DFT results

compound; space group; method; mean electron mass [m_e]
NbRhGe; F-43m; DFT-PBEsol; 0.20
Mo3S5Se; R3; vdW-DF2; 1.33
NaLuRuH6; F-43m; AM05; 0.62
Be3CdSe2Te2; R3m; DFT-HSE06; 0.22
Y6Al5InO18; Cm; DFT-r2SCAN; 0.58
Ca2BiSbO6; R-3; mBEEF; 0.55
GeHfO4; P21/c; DFT-r2SCAN; 0.45
In4Al4PAs7; R3m; HISS+SOC; 0.10